First-principles data

When CH₂OH adsorbed on the Ir(111) surface with 1.9 preadsorbed EtCp ligands per nm² (1.61 nm² cell) is calculated with r2SCAN+rVV10//rev-vdW-DF2 (remark: the same calculation in rev-vdW-DF2 missed its lab check on clean surfaces; the clean surface's cell may differ in width), the E_ads − E_ads(clean surface), positive if weaker is 0.24 eV.